- cyclo[C(CF3)CHC(CF3)OSiO] adsorbed on Cu(111): r2SCAN+rVV10//rev-vdW-DF2 (remark: the same calculation in rev-vdW-DF2 missed its lab check) formation energy (against HF(g), CH4(g), H2O(g), SiH4(g) and H2(g)) 8.85 eV
- SiCl adsorbed on Rh(111) precovered with 15.9 Si per nm², 1.01 nm² cell: RPBE//rev-vdW-DF2 (remark: the same calculation in rev-vdW-DF2 missed its lab check on clean surfaces) formation energy (against SiH4(g), HCl(g) and H2(g)) -0.83 eV, change in adsorption energy from the clean surface (positive if weaker) 1.47 eV
- Mo(CO)₂ on N-precovered Mo(321) (10.8 N/nm²), surface cell area 1.11 nm²: RPBE//rev-vdW-DF2 (remark: the same calculation in rev-vdW-DF2 missed its lab check on clean surfaces; the surface itself rearranges; the layer rearranges into a higher form than its reference, and a lower one may exist; the layer has a lower arrangement that the search missed; the search may have missed a lower arrangement of the layer) formation energy (against Mo(s), CH4(g), H2O(g) and H2(g)) 3.07 eV, change in adsorption energy from the clean surface (positive if weaker) 0.73 eV
- cyclo[C(CHCH3)CHCH(O)CHCH] adsorbed on Ru(10-11): optB88-vdW//rev-vdW-DF2 (remark: the same calculation in rev-vdW-DF2 missed its lab check) formation energy (against CH4(g), H2O(g) and H2(g)) 4.93 eV